DFT results

Q: What does r2SCAN give for In1 S8 Ta5 [C2/m]?
A: The average QTAIM atomic volume of In is 26.2 Å3, the average QTAIM atomic volume of Ta is 13.0 Å3 and the average QTAIM atomic volume of S is 21.7 Å3.

Q: What does r²SCAN+rVV10 give for La1 Se8 Zr4 [R-3m]?
A: The average QTAIM atomic volume of La is 21.9 Å3, the average QTAIM atomic volume of Zr is 13.9 Å3 and the average QTAIM atomic volume of Se is 33.5 Å3.

Task: estimate the r2SCAN result for Pt5ZnAs [P4/mmm].
Answer: average QTAIM atomic volume of Pt 17.4 Å3, average QTAIM atomic volume of Zn 9.8 Å3 and average QTAIM atomic volume of As 12.8 Å3

Q: What does r²SCAN+rVV10 give for Cs3AcTh2Te6 [C2/m]?
A: The average QTAIM atomic volume of Cs is 40.4 Å3, the average QTAIM atomic volume of Ac is 28.4 Å3, the average QTAIM atomic volume of Th is 25.8 Å3 and the average QTAIM atomic volume of Te is 49.4 Å3.